Simulation summary

We ran r²SCAN on W replacing Sn in A15 SnTa3 (1-in-8 replacement) and found that its lattice constant a is 5.283 Å, its mean distance from the doped site to its 12 nearest neighbours is 2.901 Å and its change in volume per atom is -0.624 %.

When RuPt5Pd4 in P4/mmm is calculated with r²SCAN, the lattice constant a is 2.754 Å, the lattice constant c is 19.67 Å, the density is 16.72 g/cm³, the mean distance to the nearest neighbour is 2.735 Å and the shortest distance between two atoms is 2.690 Å.

We ran r²SCAN on Ga11NaS18 in P1 and found that its lattice constant a is 6.464 Å, its lattice constant b is 6.570 Å and its lattice constant c is 18.19 Å.

We ran r²SCAN on Cd2Zn2S3Se in P3m1 and found that its lattice constant a is 4.021 Å, its lattice constant c is 13.28 Å, its density is 4.740 g/cm³, its mean distance to the nearest neighbour is 2.401 Å and its mean distance from Se to its 4 nearest neighbours is 2.509 Å.

When CaV2O6 in C2/c is calculated with HSE, the lattice constant a is 10.59 Å, the lattice constant b is 9.891 Å and the lattice constant c is 5.909 Å.

We ran GGA-PBEsol on Fe replacing Ni (site 1 of 3) in Ni9CeMg2 in R-3m (1-in-36 replacement) and found that its lattice constant a is 4.792 Å, its lattice constant c is 23.39 Å, its mean distance from the doped site to its 6 nearest neighbours is 2.344 Å and its change in volume per atom is 0.191 %.

When Co3Ir2 in P-6m2 is calculated with GGA-PBEsol, the lattice constant a is 2.626 Å and the lattice constant c is 20.34 Å.

When Hg4SSe3 in Pmn21 is calculated with r²SCAN, the lattice constant a is 8.638 Å, the lattice constant b is 7.497 Å and the lattice constant c is 7.085 Å.

When Ge replacing Al (next to 8 Al and 4 W) in Al8AgWTi2 in P4mm (1-in-16 replacement) is calculated with r²SCAN, the lattice constant a is 4.032 Å, the lattice constant c is 11.42 Å, the mean distance from the doped site to its 12 nearest neighbours is 2.772 Å and the change in volume per atom is -0.130 %.

We ran r²SCAN on Pt2FeTi in P4/mmm (remark: doubtful) and found that its lattice constant a is 3.870 Å and its lattice constant c is 3.835 Å.

When Se replacing Br (site 2 of 3) in a sheet of AlAuClBr3 (1-in-18 replacement) is calculated with r²SCAN, the lattice constant a is 6.407 Å, the lattice constant b is 6.831 Å, the height between the outermost atoms is 4.032 Å, the mean distance from the doped site to its 2 nearest neighbours is 2.374 Å and the change in area per atom is -1.453 %.

When Pb replacing Sb in AuZr3Hf3Sb2 in P31m (1-in-6 replacement) is calculated with r²SCAN, the lattice constant a is 7.773 Å, the lattice constant c is 3.777 Å, the mean distance from the doped site to its 9 nearest neighbours is 3.027 Å and the change in volume per atom is 0.485 %.

We ran HSE on Bi2Ge2O7 in C2/m and found that its lattice constant a is 7.279 Å, its lattice constant b is 9.306 Å, its lattice constant c is 4.927 Å, its density is 6.827 g/cm³, its mean distance to the nearest neighbour is 1.846 Å and its β of the conventional cell is 100.2 °.

We ran r²SCAN on Sc replacing Hf in HfBa2Te4 in P2_1/m (1-in-4 replacement) and found that its lattice constant a is 8.001 Å, its lattice constant b is 7.518 Å, its lattice constant c is 9.852 Å, its mean distance from the doped site to its 4 nearest neighbours is 2.752 Å and its change in volume per atom is -1.709 %.

When SrSnO3 in Imma is calculated with r²SCAN, the lattice constant a is 5.727 Å, the lattice constant b is 8.065 Å and the lattice constant c is 5.774 Å.

When Se replacing S (site 3 of 3) in TeS in P1 (1-in-12 replacement) is calculated with GGA-PBEsol, the lattice constant a is 4.068 Å, the lattice constant b is 4.168 Å, the lattice constant c is 10.52 Å, the mean distance from the doped site to its nearest neighbour is 2.298 Å and the change in volume per atom is 0.335 %.